Computed values

## PdGe2Te4 in R-3m
r2SCAN+rVV10 results
real dielectric function ε1(633 nm): -2.3
imaginary part of the dielectric function at 633 nm: 18

## HfNiIr in Cmcm
DFT (r2SCAN) results
hafnium 5d density of states at the Fermi energy per eV per hafnium atom: 0.36
nickel 3d density of states at the Fermi energy per eV per nickel atom: 0.51
iridium 5d density of states at the Fermi energy per eV per iridium atom: 0.50

## Y4As2PS in P2/m
DFT (r2SCAN) results
elastic constant C44: 74.2 GPa
elastic constant C55: 74.8 GPa
elastic constant C66: 61.6 GPa
elastic constant C15: -20.3 GPa
elastic constant C25: 18.8 GPa
elastic constant C35: -0.2 GPa

## CaHf15O31 in P1
DFT (r2SCAN) results
electron occupation of the 5d subshell per hafnium atom: 1.7
occupied Hf 5d band centre relative to the VBM: -3.42 eV
electron occupation of the 2p subshell per oxygen atom: 5.0
occupied O 2p band centre relative to the VBM: -2.39 eV

## AgCu2F5 in P21/m
r2SCAN+U results
mean atomic volume: 13 A^3/atom

## Sr5InSe6 in C2/m
hybrid DFT (HSE06) results
calculated electronic band gap: 0.6 eV

## cubic Ba2BiTaO6 in Fm-3m
DFT (r2SCAN) results
electron occupation of the 5d subshell per tantalum atom: 2.4
occupied Ta 5d band centre relative to the VBM: -4.68 eV
electron occupation of the 2p subshell per oxygen atom: 5.1
occupied O 2p band centre relative to the VBM: -3.20 eV

## La6GeTe5 in C2/m
hybrid DFT (HSE06) results
calculated electronic band gap: 0.0 eV

## Ba2BiSbSe5 in Cmc21
r2SCAN+rVV10 results
electron occupation of the 5p subshell per barium atom: 6.0
Ba 5p-band center vs. EF (occupied states): -13.75 eV
electron occupation of the 6s subshell per bismuth atom: 2.0
Bi 6s-band center vs. EF (occupied states): -11.44 eV
electron occupation of the 6p subshell per bismuth atom: 2.3
electron occupation of the 5s subshell per antimony atom: 1.9

## Rb4PbO3 in Pbca
DFT (r2SCAN) results
energy spacing of the two uppermost valence bands: 0.00 eV

## La3CBr5 in C2/c
r2SCAN+rVV10 results
electron occupation of the 5d subshell per lanthanum atom: 1.8
electron occupation of the 4f subshell per lanthanum atom: 0.2
occupied La 4f band centre relative to the VBM: -1.18 eV
electron occupation of the 2p subshell per carbon atom: 3.2
occupied C 2p band centre relative to the VBM: -0.30 eV
electron occupation of the 4p subshell per bromine atom: 5.4

## AgBiSn2Se4 in P2/m
r2SCAN+rVV10 results
quasi-static Q_LSPR (−ε1/ε2) at 633 nm: 0.01
solar energy absorption of an opaque layer: 42 %
visible light transmittance of a 10 nm film: 18 %
width of the energy range where the principal components of Re ε differ in sign: 0.00 eV
average interband ε₂ between 800 and 2500 nm: 28

## Ca2YbTe3 in P-3m1
hybrid DFT (HSE06) results
calculated Eg^dir: 1.76 eV
calculated E_gap with SO coupling: 1.08 eV
calculated minimum vertical band gap in the presence of SOC: 1.16 eV

## C9H13ClO4 in P21
r2SCAN+rVV10 results
mean atomic volume: 9 A^3/atom

## K2PbBe2F8 in R-3m
DFT (r2SCAN) results
energy spacing of the two uppermost valence bands: 0.77 eV

## Ti3TaC2N2 in R-3m
DFT (r2SCAN) results
absorption cross section per particle volume (C_abs/V) for a small sphere immersed in water, 400 to 700 nm: 25 μm²/μm³
absorption cross section per particle volume (C_abs/V) for a small sphere immersed in water, 700 to 1350 nm: 7.4 μm²/μm³